Calculated properties

We ran r2SCAN+rVV10 on a surface Cu atom (bonded to 9 Cu, and to Ge of the adsorbate; level with the adsorbate-free surface's top heavy atom; one of 3 alike) beside reacted GeCl2 (split into Ge (on Cu) and 2 × Cl (on Cu)) on bare Cu(111) surface (surface concentration Γ = 1.14 nm⁻²) (remark: other products may be lower) and found that its length of the shortest copper–copper bond is 2.47 Å, its max. Cu-Cu bond distance is 2.62 Å and its Cu–Ge bond length to the adsorbate is 2.36 Å.